DFT results

formula; symmetry; case; theory; result
Ti4Ru5Al; P4/mmm; [100] axis strained uniaxially by -1.2%; DFT (PBEsol); "near-Fermi-level density of states (DOS, window half-width ≈ 0.2 eV) 0.252 states/eV per atom; strain energy 2.701 meV atom⁻¹; uniaxial stress σ (positive in tension) -4.828 GPa"
BiTeSe3; P2_1/m; under 1 GPa pressure; DFT (r2SCAN); near-Fermi-level density of states (DOS, window half-width ≈ 0.2 eV) 0.316 states/eV per atom
Ru3Pt2Ag; Cm; -0.5% biaxial strain in the (001) plane; DFT (PBEsol); "near-Fermi-level density of states (DOS, window half-width ≈ 0.2 eV) 1.113 states/eV per atom; strain energy 1.223 meV atom⁻¹; average in-plane stress (σ_xx + σ_yy)/2 (tensile > 0) -2.734 GPa"
Fe2Pt3Ni2; C2/m; -; DFT (r2SCAN); "near-Fermi-level density of states (DOS, window half-width ≈ 0.2 eV) 0.769 states/eV per atom; spin polarisation near the Fermi level -60.64 %; highest spin moment of any atom 3.224 μ_B"